Within PET-OMat-S (machine-learned potential), Au<sub>4</sub>InSn<sub>2</sub>Sb (I4/mmm, #139) (remark: without LO-TO splitting) is found to have a highest phonon wavenumber at q = 0 (without LO–TO splitting) of 113 1/cm.

Within r2SCAN+D3(BJ), Cu<sub>2</sub>RhI<sub>6</sub> (R-3, #148) (remark: without LO-TO splitting) is found to have a highest phonon wavenumber at q = 0 (without LO–TO splitting) of 207 1/cm.

Nb<sub>2</sub>N (I4<sub>1</sub>/amd, #141) was studied in DFT-PBEsol, where its DOS within ~0.2 eV of E<sub>F</sub> equals 0.538 states/eV per atom.

Within rVV10, SrPb2Br6 (R-3m) is found to have an E<sub>form</sub> of -1.6 eV atom⁻¹.

Within DFT-PBEsol, Cs<sub>3</sub>ErV<sub>2</sub>O<sub>8</sub> (P-3m1, #164) is found to have an E<sub>form</sub> of -2.6 eV atom⁻¹.

Within hybrid DFT (HSE06), RuIn<sub>3</sub> (P4<sub>2</sub>/mnm, #136) is found to have an average volume per atom of 22 Å3/atom.

Ti<sub>6</sub>Nb<sub>3</sub>FeIr<sub>2</sub> (Cmmm, #65) was studied in mBEEF, where its DOS within ~0.4 eV of E<sub>F</sub> equals 0.878 states/eV per atom, its near-E<sub>F</sub> spin polarization equals 5.91 % and its maximum site-projected spin moment equals 1.476 μB.

Within DFT (r2SCAN), Hf<sub>2</sub>TiPd<sub>2</sub>Ni<sub>2</sub>P<sub>4</sub> (Pm, #6) (at 8 GPa) is found to have a lattice parameter a of 6.161 Å, a b of 3.649 Å, a length of lattice vector c of 7.037 Å, a density ρ of 9.016 g/cm3, a mean nearest-neighbour distance of 2.340 Å and an average distance from the P site to the atoms in its nearest-neighbour shell of 2.468 Å.

MgHg<sub>8</sub> (I4/mmm, #139) was studied in hybrid DFT (HSE06), where its E<sub>form</sub> equals 0.0 eV atom⁻¹.

wurtzite AlN (sheared by +3% between the [1-100] and [11-20] axes) was studied in PBEsol+D3(BJ), where its total energy per atom referenced to zero strain equals 3.471 meV atom⁻¹ and its τ<sub>shear</sub> equals 3.580 GPa.

BeCdSnPbP<sub>4</sub> (I-4, #82) was studied in DFT-PBEsol, where its E<sub>form</sub> equals 0.0 eV atom⁻¹.

Within DFT-PBEsol, RuPtNi<sub>4</sub>Si<sub>6</sub> (Pmm2, #25) is found to have a DOS within ~0.4 eV of E<sub>F</sub> of 0.249 states/eV per atom.